Simulation summary

Calculations on tetragonal double perovskite AgAuCl<sub>6</sub>Cs<sub>2</sub> with r²SCAN+rVV10 yield an enthalpy of formation of -1.38 eV/atom.